Formula & Symmetry & System & Method & Remark & Surface energy [J/m²] \\
\hline
tetragonal Ba-Mg-Ag compound Ba$_{4}$Mg$_{3}$Ag(110) surface & P4/mmm, tetragonal & 5.9 Å thick film & HISS & doubtful: it includes the strain energy of another functional's geometry & 0.39 \\
orthorhombic tungsten monophosphide(010) surface & - & 8.1 Å thick film & PET-OMat-S (machine-learned potential) & - & 1.89 \\
orthorhombic Ti-Sn compound Ti$_{2}$Sn(001) surface & Pnma, orthorhombic & 12.8 Å thick film & r2SCAN & - & 1.82 \\
CaRhSi & P4/nmm & (100) surface, 14.3 Å film & TM & doubtful: it includes the strain energy of another functional's geometry & 1.47 \\